{"formula": "Be3Ti (10-11)", "sg": "R-3m", "xc": "r²SCAN+rVV10", "surface energy [J/m2]": 2.9}
{"formula": "Bi2Te3", "sg": "P-3c1", "case": "(0001) surface", "xc": "r²SCAN+rVV10", "surface energy [J/m2]": 0.1}
{"formula": "CsGe3Rh4 (001)", "sg": "P4/mmm", "xc": "r²SCAN+rVV10", "surface energy [J/m2]": 0.5}
{"formula": "Na3O6SbSr2 (103)", "sg": "Fddd", "xc": "r²SCAN", "surface energy [J/m2]": 0.7}